- near-interface Ge vacancy in SiO₂/Si₀.₅Ge₀.₅(001) (Si₀.₅Ge₀.₅ pseudomorphic to Si), Si₀.₅Ge₀.₅ side of interface 2, d = 6.2 Å, NN = 2 Ge + 2 Si: HSE06 (remark: one site in one model; one charge is only metastable; not converged with the cell's size; this method missed its lab check) defect transition level (+1/0) above E_V of Si₀.₅Ge₀.₅ -0.31 eV, depth of the (+1/0) level below the Si₀.₅Ge₀.₅ conduction band minimum 1.05 eV, defect level (+1/0) above E_V of a-SiO₂ 4.38 eV, trap depth below the conduction band of amorphous SiO₂, +1/0 transition 3.09 eV